Computed values

amorphous zinc silicon oxide (Zn₀.₇₉Si₀.₂₁O₁.₂₁) by r2SCAN+rVV10 (remark: a learned potential made the glass) → material density 4.71 g/cc